DFT results

- V_O near the a-ZrO2/a-SiO2 interface, 3.1 Å from interface 1 in a-SiO2, coordinated by 2 Si: r2SCAN (remark: one site in one model; the same calculation in HSE06 missed its lab check) effective correlation energy U for defect charge q = +1 -0.81 eV
- one N atom replacing one O atom in amorphous In-Ga-Zn oxide (In:Ga:Zn atomic ratio 2:1:1), 4-fold O site, pre-defect In–O distances 2.10/2.17/2.19/2.38 Å: DD-PBE0 (remark: a learned potential made the glass; not checked against measurements, and a related check on crystals missed; a single hole may be bound too weakly; one site in one model; includes a lasting rearrangement of the glass) effective correlation energy U -0.09 eV
- O_i in low-density a-InGaZnO4 (ρ = 5.53 g/cm³), site geometry at q = 0: peroxide, O(1)–In 2.29, 2.29 Å, O(2)–In 2.12, 2.22, 2.31 Å: DD-PBE0 (remark: a learned potential made the glass; not checked against measurements, and a related check on crystals missed; a single hole may be bound too weakly; one site in one model) effective correlation energy U -0.36 eV
- a Ga vacancy near the interface of Al2O3 on GaN(0001), 0.8 Å into the GaN from interface 1, the Ga face, (0001), of GaN against Al2O3, at a site bonded to 3 N + 1 O: HISS (remark: one site in one model; the defect moves or rebonds away from this site; includes a wider rearrangement of the stack; not converged with the cell's size; the same calculation in HSE06 missed its lab check) effective correlation energy U for defect charge q = +3 1.17 eV, effective correlation energy U for defect charge q = +2 0.28 eV
- near-interfacial nitrogen vacancy in the Si4O5N2/Si(001) system, 0.6 Å into the Si from interface 1, Si coordination 3: r2SCAN (remark: one site in one model; the carrier is trapped on other atoms nearby; the same calculation in HSE06 missed its lab check) effective correlation energy U for defect charge q = 0 0.37 eV
- H interstitial near the Si(001) interface with Al2O3, 7.9 Å into the Si from interface 2, the lower (001) face of Si against Al2O3, bonded to 2 Si at charge +1, bonded to 1 Si at charge -1: r2SCAN (remark: one site in one model; the same calculation in HSE06 missed its lab check) effective correlation energy U for defect charge q = 0 0.04 eV
- one N atom replacing one O atom in amorphous In-Ga-Zn oxide (In:Ga:Zn atomic ratio 10:1:1), 3-fold O site, pre-defect bonds to In of 2.07/2.10/2.16 Å: r2SCAN (remark: a learned potential made the glass; not checked against measurements, and a related check on crystals missed; a single hole may be bound too weakly; one site in one model; in a larger cell the conduction band may take its electrons) effective correlation energy U 1.33 eV
- single O2 molecule in an interstitial position in amorphous 1:5 In-Ga oxide, site beside a cavity, triplet O2 when q = 0, no metal–O bond at either end: HSE06 (relaxed in HSE06) (remark: a learned potential made the glass; not checked against measurements, and a related check on crystals missed; one site in one model; includes a lasting rearrangement of the glass) effective correlation energy U 0.35 eV
- N vacancy close to the GaN(1-100)/SiO2 interface, d = 1.8 Å from interface 2 into GaN, NN: 4 Ga: r2SCAN (remark: one site in one model; the defect moves or rebonds away from this site; a charge may be bound only by the small cell; the same calculation in HSE06 missed its lab check) effective correlation energy U for defect charge q = +2 1.30 eV, effective correlation energy U for defect charge q = +1 3.62 eV
- interstitial C near the interface of SiO2 on the polar faces of 4H-SiC, 0.5 Å into the 4H-SiC from interface 1, the Si face, (0001), of 4H-SiC against SiO2, bonded to 2 C + 1 Si at charge +2, bonded to 1 C + 3 Si at charge -2: r2SCAN (remark: one site in one model; a lower state of another sort isn't counted; its depth differs with its charge; the same calculation in HSE06 missed its lab check) effective correlation energy U for defect charge q = -1 0.81 eV
- peroxide defect formed by hole self-trapping (charge state +2) in a-Ga2O3, on atoms within a few angstroms of one oxygen site at the valence band top, originally bonded to gallium atoms at 1.81, 1.90 and 1.94 Å: HSE06 (remark: a learned potential made the glass; not checked against measurements, and a related check on crystals missed; a single hole may be bound too weakly; one site in one model; includes a lasting rearrangement of the glass) effective correlation energy U -0.30 eV
- vacant O site near the interface of SiO2 on Si3N4, 0.2 Å from interface 1 in a-Si3N4, coordinated by 2 Si: r2SCAN (remark: one site in one model; the carrier is trapped on other atoms nearby; the defect moves or rebonds away from this site; the same calculation in HSE06 missed its lab check) effective correlation energy U for defect charge q = 0 4.01 eV